Calculated properties

Q: What does PBEsol give for a (010) slab of CdHg₄ZnS₆ (cadmium mercury zinc sulfide) [Cm, #8] (18.4 Å thick film)?
A: The electron affinity is 5.2 eV.

Q: What does HSE06 give for CdZn3Se2Te2 [Amm2]?
A: The calculated widest gap near the Fermi level is 1.551 eV and the calculated gap between filled and empty levels is 1.551 eV.

Task: estimate the r2SCAN result for the Ir_Co defect (site 4 of 4) in intermetallic FeCo₇Pt₈ [C2/m, #12] (1 in every 21 substituted).
Answer: lattice constant a 8.403 Å, lattice constant b 3.802 Å, lattice constant c 13.64 Å, mean distance from the doped site to its 12 nearest neighbours 2.695 Å and change in volume per atom 0.722 %

Task: estimate the PBEsol result for a (112̄0) slab of La₂PdNiSb₂ (lanthanum palladium nickel antimonide) [P6̄m2, #187] (4.5 Å thick film).
Answer: electron affinity 3.7 eV

Task: estimate the r2SCAN result for intermetallic Ta₂Nb₂Ru(101) [I4/mmm, #139] (9.4 Å thick film).
Answer: density of states within about 0.2 eV of the Fermi level 0.666 states/eV per atom

Q: What does r2SCAN give for the Ir_Si defect (site 3 of 3) in open-framework elemental silicon (Si24) [Cmcm, #63] (1 in every 60 substituted)?
A: The calculated gap between filled and empty levels is 0.190 eV.

Task: estimate the r2SCAN result for the neutral V_Cu defect in intermetallic TiCu₂Al [P6₃/mmc, #194] (32-atom supercell, elemental reference states).
Answer: defect formation energy 1.5 eV

Q: What does r2SCAN give for a (110) slab of Sr₂SnO₄ (distrontium stannate) [Cmce, #64] (7.8 Å thick film)?
A: The electron affinity is 2.2 eV.

Task: estimate the HISS result for intermetallic Ti₂Pt₂InBi(110) [I4̄2d, #122] (4.4 Å thick film).
Answer: calculated band gap 0.4 eV

Q: What does PBEsol give for the neutral V_Bi defect in Sc₂Zr₂BiAs (scandium zirconium bismuth arsenide) [I4mm, #107] (30 atoms per supercell)?
A: The density of states within about 0.4 eV of the Fermi level is 0.944 states/eV per atom.

Q: What does PET-MAD-S 1.6 (machine-learned potential) give for PtSn4-type IrSn₄(010) (11.5 Å thick film)?
A: The surface energy is 0.7 J/m².

Q: What does HSE06 give for intermetallic Y₃Pd₈Au [Cm, #8] (remark: doubtful: this method may have relaxed the cell to another structure than the given one)?
A: The density of states within about 0.4 eV of the Fermi level is 0.286 states/eV per atom.